Computed values

HfTi2NiSi4 (Pm) by GGA-PBEsol -> E_f -0.60 eV/atom
wurtzite InP (P63mc), (10-10) surface, 14.2 Å film by RPBE+D3 -> valence band maximum below the vacuum level 5.02 eV; vs observed: InP (F-43m): ionisation energy = 5.7 eV (sum of gap and electron affinity)
(010)-oriented GaAl2P3 surface (Imm2, #44), 11.6 Å film by HSE06@PBE -> calculated VBM–CBM gap 1.96 eV
(11-20)-oriented HfC surface (P63mc, #186), 3.8 Å film by GGA-PBEsol -> specific surface energy 1.80 J/m^2; vs observed: HfC (phase not stated): mean surface energy = 2.13 J/m² (1723 K, multiphase equilibrium)
antiferrodistortive SrTiO3, neutral Ti-site vacancy, 40-atom cell by revTPSS (remark: doubtful: the moment doesn't fit the electron count, so bands are partly filled on this k-mesh) -> net spin magnetisation per cell 2.221 μB, maximum atom-resolved spin moment 0.343 μB
NbTe4 (P4/mcc, #124) by GGA-PBEsol -> highest Gamma-point phonon wavenumber of the calculated cell 227.1 cm⁻¹
(0001)-oriented α-quartz GeO2 surface (P3221, #154), 5.6 Å film by DFT-LDA -> mean nearest-neighbour distance 1.694 Å, extent of the slab's atomic coordinates along the surface normal 4.494 Å, min. internuclear distance 1.629 Å
Sn4AsP3 (Pm-3m, #221) by SevenNet-0 (machine-learned potential) -> V/N 22.4 Å³ per atom
PtCo3Al4 (P4/mmm, #123) by revPBE -> DOS within ~0.4 eV of EF 0.427 states/eV per atom
wurtzite MgO (P63mc), neutral O interstitial, 36-atom cell by GGA-PBE -> largest host-atom relaxation distance 0.743 Å
SnSi5Ge6 (Pm, #6), neutral Si-site vacancy (site 2 of 5), 24-atom cell by r2SCAN meta-GGA -> mean outward relaxation of the nearest neighbours around the defect -0.124 Å, largest host-atom relaxation distance 0.455 Å
TiS2 (P-3m1, #164) by SCAN (remark: doubtful) -> DOS within ~0.2 eV of EF 0.098 states/eV per atom
CsCl-type SiCo (Pm-3m), (110) surface, 9.8 Å film by GGA-PBE -> DOS within ~0.2 eV of EF 0.582 states/eV per atom, spin polarization near EF -4.03 %, maximum atom-resolved spin moment 0.638 μB
(10-10)-oriented Al5InSb6 surface (P31m, #157), 19.6 Å film by r2SCAN meta-GGA -> valence band maximum below the vacuum level 4.97 eV
HfZr2CN2 (P3m1, #156), neutral Zr-site vacancy (next to 6 N), 24-atom cell, from the pure elements by rev-vdW-DF2 (remark: doubtful: it includes the strain energy of another functional's geometry) -> defect formation energy 3.74 eV
MgCdIn4O8 (F-43m) by revPBE+D3(BJ) -> calculated maximum bandgap in the neighbourhood of the Fermi energy 1.376 eV, calculated E_LUMO − E_HOMO 1.376 eV
rhombohedral CrCl3, two-dimensional crystal, 1 layer by r2SCAN+rVV10 -> valence band maximum below the vacuum level 7.41 eV
antifluorite Li2S (Fm-3m, #225), neutral H at an interstitial site, 48-atom cell, S-rich by r2SCAN meta-GGA -> defect formation energy 2.12 eV
RuS2 (Pnnm), (001) surface, 9.0 Å film by r2SCAN meta-GGA -> valence band maximum below the vacuum level 4.98 eV
InAlO3 (R32), Sn substituting for In, 25% Sn by GGA-PBEsol (remark: doubtful: the k-mesh, or the interpolation on it, may be too coarse) -> net spin magnetisation per cell 0.092 μB, maximum atom-resolved spin moment 0.035 μB
TaSiAs (P4/nmm, #129), neutral Si-site vacancy, 24-atom cell, from the pure elements by PET-OMAD-S (machine-learned potential) -> defect formation energy 1.94 eV
RhAsSe3 (C2/m, #12) by rev-vdW-DF2 -> density ρ 6.099 g/cm3, mean nearest-neighbour distance 2.490 Å, a-axis length 6.536 Å, b lattice parameter 11.27 Å, c 6.470 Å, conventional-cell β 108.7 degrees
(100)-oriented orthorhombic ZnGeN2 surface, 13.8 Å film by GGA-PBEsol -> valence band maximum below the vacuum level 5.54 eV
Cr2Cl3Br3 (R3, #146) by rev-vdW-DF2 -> min. optical phonon freq. at Γ (imag. as negative) 83.50 cm⁻¹